| compound | symmetry | case | theory | remark | result |
|---|---|---|---|---|---|
| interstitial Al inside the layer in free-standing monolayer 2H-WSe2 | - | - | rev-vdW-DF2 | the same atoms are lower as another defect; such values missed their lab check | (1+/0) CTL above the VBM 0.09 eV; (1+/0) CTL below the CBM 1.51 eV; (+1/0) transition level referenced to vacuum -5.22 eV; (0/1-) CTL above the VBM 0.98 eV; (0/1-) CTL below the CBM 0.62 eV; (0/-1) transition level referenced to vacuum -4.33 eV |
| zinc-blende ZnSe | - | ruthenium dopant on a zinc site | G0W0 from r2SCAN + r2SCAN relaxation energies | less sure for a partly filled d or f shell; the host's gap may be too narrow; not converged with the cell's size; not checked against measurements | (2+/1+) CTL above the VBM 0.70 eV |
| HfO2 | Pca21 | interstitial B | r2SCAN with HSE06 band edges | a lower state may be missing; the host's gap may be too narrow | (3+/1+) CTL above the VBM 4.08 eV; (3+/1+) CTL below the CBM 2.01 eV; (1+/1-) CTL above the VBM 4.23 eV; (1+/1-) CTL below the CBM 1.85 eV |
| HfSiO4 | I41/amd | B on Si's site, in its lowest form at each charge | DD-r2SCAN | not checked against measurements | (0/1-) CTL above the VBM 1.98 eV; d(E_T − E_V)/dp, 0/-1 level -6 meV/GPa; ∂(E_CBM − ε(0/-1))/∂P 30 meV/GPa |
| zinc-blende SiGe | - | vacancy–hydrogen defect pair (V_Si–H_i), ordered alloy, lowest-energy configuration for each charge state | r²SCAN | not checked against measurements | (1+/0) CTL above the VBM 0.00 eV; d(E_T − E_V)/dp, +1/0 level -19 meV/GPa; ∂(E_CBM − ε(+1/0))/∂P 2 meV/GPa |
| substitutional Al on the Mo site in freestanding 2H-MoSe2 monolayer | - | - | rev-vdW-DF2 | such values missed their lab check | (1+/0) CTL above the VBM -0.11 eV; (1+/0) CTL below the CBM 1.60 eV; (+1/0) transition level referenced to vacuum -5.64 eV; (0/1-) CTL above the VBM 0.83 eV; (0/1-) CTL below the CBM 0.67 eV; (0/-1) transition level referenced to vacuum -4.71 eV |
| extra Mo atom in amorphous SiO2 with one OH group per six Si | - | ensemble mean over amorphous models, lowest-energy site in each | DD-PBE0 on r2SCAN geometries | not checked against measurements; the glass is a bond-switching model; this method may prefer other sites | (3+/2+) CTL above the VBM 3.28 eV; (2+/1+) CTL above the VBM 4.43 eV; (1+/0) CTL above the VBM 6.24 eV |
| Ga-substitutional Cu in freestanding ML GaS | - | - | HSE | a charge is only barely stable; such values missed their lab check | (1+/0) CTL above the VBM 0.04 eV; (1+/0) CTL below the CBM 3.20 eV; (+1/0) transition level referenced to vacuum -6.74 eV |
| t-ZrO2 | - | iridium dopant on a zirconium site | HSE | spin-orbit coupling matters here, and is left out; less sure for a partly filled d or f shell; an unsure finite-size correction; the host's gap may be too narrow | (7+/6+) CTL above the VBM 0.95 eV; (7+/6+) CTL below the CBM 4.78 eV |
| zinc-blende CdS | F-43m | interstitial Cl | r2SCAN with HSE06 band edges | a lower state may be missing | (1+/1-) CTL above the VBM 1.30 eV; (1+/1-) CTL below the CBM 0.81 eV |
| h-BN | - | tungsten interstitial defect | HSE | a lower state may be missing; spin-orbit coupling matters here, and is left out; less sure for a partly filled d or f shell; a charge may not be stable; the host's gap may be too narrow; this method missed its lab check | (3+/2+) CTL above the VBM 0.01 eV; (3+/2+) CTL below the CBM 5.50 eV |
| Si2N2O | No. 36 | zinc dopant on a silicon site, net magnetization 1 μB (q = -1), 0 μB (q = -2) | DD-r2SCAN | - | (1-/2-) CTL above the VBM 2.83 eV; (1-/2-) CTL below the CBM 5.22 eV |
| diamond cubic Si | Fd-3m | vacancy of Si next to interstitial Li, net spin 2 μB at charge +1 and 3 μB at charge 0 | HSE | the spin is unsure | (1+/0) CTL above the VBM 0.16 eV; (1+/0) CTL below the CBM 0.98 eV |
| low quartz (SiO2) | - | platinum dopant on a silicon site, net magnetization 1 μB (q = +1), 2 μB (q = 0) | HSE | the spin is unsure | (1+/0) CTL above the VBM 1.44 eV; (1+/0) CTL below the CBM 6.38 eV |
| wurtzite AlN | - | vacancy–hydrogen defect pair (V_N–H_i), energetically preferred configuration in each charge state | r²SCAN | not checked against measurements | (1-/2-) CTL above the VBM 4.69 eV; d(E_T − E_V)/dp, -1/-2 level 11 meV/GPa; ∂(E_CBM − ε(-1/-2))/∂P 31 meV/GPa |
| Re on Pt's site in free-standing monolayer 1T-PtSe2 | - | - | HSE | such values missed their lab check | (1+/0) CTL above the VBM -0.02 eV; (1+/0) CTL below the CBM 2.00 eV; (+1/0) transition level referenced to vacuum -6.16 eV |